Computed values

Formula & Space group & Functional & Remark & Result \\
\hline
(001)-oriented CuAl3As2Se2 surface & #115 & r2SCAN+rVV10 & - & surface energy γ 0.45 J/m2 \\
La6Ir3Pt & #146 & r²SCAN & the magnetic order is undecided & highest magnetic moment on any atom 0.03 Bohr magnetons; saturation magnetic polarisation Js 0.02 T; modulus of the electron spin polarization P(EF) 3 % \\
(10-14)-oriented Y2CoNi5 surface & #160 & r²SCAN & - & surface energy γ 1.73 J/m2 \\
Sr2ScCrAsO3 & #129 & r²SCAN & - & crystallographic density Dx 4.92 g/cm³; decomposition energy (negative if stable) -6 meV per atom; cohesive energy (E_coh) 5.40 eV/atom; Fermi-level density of states 0.23 per eV per atom \\
Ag2HgGeTe4 & #121 & r2SCAN+rVV10 & - & total magnetic moment per atom 0.00 μB per atom \\
Ir2Al3 & P-3m1 & r²SCAN & - & E_form -0.86 eV/atom \\
double perovskite Sr2ZnMoO6 & #87 & a search for surface states (r2SCAN) & may differ on a face or cut of like energy & computed band gap narrowing due to unoccupied surface states 0.00 eV; computed in-gap extent of occupied surface states above the bulk VBM 0.47 eV; computed energy range of the band gap covered by surface states 0.47 eV \\
NdNiB5O10 & P21/c & r²SCAN & 4f moments left out; the magnetic order is undecided & total magnetic moment per atom 0.12 μB per atom \\
Cd5OS4 & I-4 & r2SCAN+rVV10 & - & bulk modulus 70 GPa \\
HfTaAs & #62 & r²SCAN & - & shear modulus 94 GPa; E 240 GPa \\
(21-30)-oriented Zr2AlN MAX phase surface & - & GGA-PBEsol & - & surface energy γ 2.00 J/m2 \\
InAl3As4 & #215 & r²SCAN & - & E_form -0.56 eV/atom \\
TlSrO2 & #65 & HSE & - & computed VBM–CBM gap 0.73 eV \\
potassium orthostannate & #2 & HSE & - & computed VBM–CBM gap 4.01 eV \\
Ca2CuAg & #38 & GGA-PBEsol & - & atomic volume 24.4 Å3/atom \\
rhombohedral holmium oxyfluoride & - & r²SCAN & - & ε∞ (r2SCAN) 3.24 \\